Q: What does r2SCAN+rVV10 give for Eu4As2O (#139)?
A: The optical dielectric constant (real part, 633 nm) is 6.6 and the imaginary permittivity ε″ at 633 nm is 4.1.

Task: estimate the r2SCAN+rVV10 result for C14H10O6U (#12).
Answer: electron density-of-states effective mass 22 m_0, NC (300 K) 2.6e+21 cm⁻³, energy difference between the first and second conduction bands 0.00 eV, hole effective mass 3.2 m_0, density of states effective mass of holes 7.0 m_0 and NV (300 K) 4.6e+20 cm⁻³

Task: estimate the r2SCAN+rVV10 result for Ba4SrTe5 (R-3m).
Answer: effective mass of electrons in the (001) plane 0.38 m_0 and conduction-band effective mass along c 0.40 m_0

Task: estimate the DFT (r2SCAN) result for BiTiBO5 (#15).
Answer: formation enthalpy -2.40 eV per atom

Task: estimate the r2SCAN+rVV10 shifted to the HSE06 gap result for ZnTe (#181).
Answer: n⊥c (λ = 589 nm) 3.56 and nc(589 nm) 3.92
As measured, ZnTe (cubic, point group -43m, F-43m) has a refractive index of 3.01 (single crystal, at 616 nm) and a refractive index of 2.93 (single crystal, at 690 nm).

Task: estimate the DFT (r2SCAN) result for Y6MnAl2 (P-62m).
Answer: bare plasma frequency ωpl 2.52 eV, rms Fermi velocity ⟨v_F²⟩^(1/2) 3.48 ×10⁵ m/s, product of electrical resistivity ρ and carrier mean free path λ 29.3 ×10⁻¹⁶ Ω m², minimum plasma energy ħω_p 1.14 eV, largest intraband plasma frequency 4.05 eV and resistivity–mean free path product along the best axis 12.0 ×10⁻¹⁶ Ω m²

Task: estimate the DFT (r2SCAN) result for Bi2CuSbO6 (#14).
Answer: number of electrons in occupied 6s states per Bi atom 1.8, occupied Bi 6s band center relative to the valence band maximum -9.54 eV, number of electrons in occupied 6p states per Bi atom 1.3, occupied Bi 6p band center relative to the valence band maximum -5.06 eV, number of electrons in occupied 3d states per Cu atom 9.7 and occupied Cu 3d band center relative to the valence band maximum -0.81 eV

Task: estimate the DFT (r2SCAN) result for HfCu5Zn7 (#44).
Answer: small-sphere absorption in water over the 400–700 nm range 21 μm²/μm³ and small-sphere absorption in water over the 700–1350 nm range 3.1 μm²/μm³